## NaYMo2O8 (space group P422)
r2SCAN results
K_0: 85 GPa

## La5V4N10 (space group I4/mmm)
PBE results
K_0: 150 GPa

## CaPtSb (space group Pnma)
r2SCAN results
K_0: 91 GPa

## Li2Si2O5 (space group P2/c)
r2SCAN results
K_0: 73 GPa

## LiScTl (space group P63/mmc)
r2SCAN results
K_0: 53 GPa

## Rb5Nb4VO15 (space group P1)
r2SCAN+rVV10 results
K_0: 61 GPa

## antifluorite Na2S
r2SCAN results
K_0: 31 GPa
observed: bulk modulus = 49.4 GPa (antifluorite)

## KScF4 (space group Cmcm)
r2SCAN results
K_0: 44 GPa

## LiMoO2 (space group C2/m)
r2SCAN+U results
K_0: 108 GPa

## La2ThO4Cl2 (space group I4/mmm)
r2SCAN results
K_0: 92 GPa

## U2Re2Os (space group Cmcm)
r2SCAN results
K_0: 191 GPa

## B2 PtAl, NSP calculation
PBE results
K_0: 186 GPa

## PaBC (space group I4_1/amd)
r2SCAN results
K_0: 221 GPa

## Cs2VO2(AsO4) (space group Pmc21)
r2SCAN results
K_0: 25 GPa

## Gd2Mn2I (space group Cmcm)
r2SCAN+rVV10 results
K_0: 43 GPa

## K2BaTa2O7 (space group I4mm)
r2SCAN results
K_0: 133 GPa

## Ti2WB6 (space group P6/mmm)
r2SCAN results
K_0: 292 GPa

## CsTlF2 (space group P2_1/m)
r2SCAN+rVV10 results
K_0: 25 GPa

## EuPdSi (space group P2_13)
r2SCAN results
K_0: 81 GPa

## YCuSb2 (space group P4/nmm)
r2SCAN results
K_0: 76 GPa

## Y3NiAl3Ge2 (space group P-62m)
PBE results
K_0: 87 GPa

## ZrReOs (space group Cmcm)
r2SCAN results
K_0: 271 GPa

## TmIr3B3 (space group P6_3/m)
PBE results
K_0: 155 GPa

## NaLiBe2N2 (space group P2/c)
r2SCAN+rVV10 results
K_0: 37 GPa